Calculated properties

MACE-MPA-0 (machine-learned potential) predicts that the (110) surface of AgInHfS3 (Cmcm) (7.0 Å film) has a surface energy of 0.42 J/m². r2SCAN gives the (100) facet of Ni5Co4 (I4/mmm) (thickness t = 7.4 Å) a surface energy of 2.56 J/m².